DFT results

Tl2HgSiSe4 (space group I-42m), biaxially strained by +1.5% in the (100) plane by r²SCAN => computed band gap 1.29 eV
Zr2Sn2PtS10 (space group P-3m1) by rev-vdW-DF2 => computed band gap 0.62 eV
VPO5 (space group P4/nmm) by r2SCAN+D3(BJ) => computed band gap 1.75 eV
GaAl3PN3 (space group Pm) by r²SCAN => computed band gap 0.00 eV
ordered In0.4Ga0.4Al0.2As (space group R3m) by HSE06 => computed band gap 0.73 eV
Li2HfCl6 (space group P-31m), on the lattice of Li2HfBr6 by MGGAC => computed band gap 5.02 eV
CaRu2Sb2 (space group I4/mmm) by MS-PBEl => computed band gap 0.00 eV
BaMgCu2 (space group R-3m) by SOGGA => computed band gap 0.00 eV
ordered K0.5Cs0.5LiS (space group P4mm) by DD-RSH-CAM => computed band gap 4.42 eV
MnPtF6 (space group R-3) by HSE06 => computed band gap 3.77 eV
BeTe (space group F-43m), -0.75% uniaxial deformation along [110] by CAM-B3LYP => computed band gap 5.43 eV; vs measured: unstrained BeTe (F-43m): band gap 2.8 eV
Hf6TaNbAl4 (space group C2/m) by r2SCAN+SOC => computed band gap 0.00 eV